* LuNi<sub>2</sub>Sc (Pmmn, orthorhombic): DFT-r2SCAN bulk modulus 96 GPa
* GaTaV (Cmcm, orthorhombic): DFT-r2SCAN volume 15.1 Å³ per atom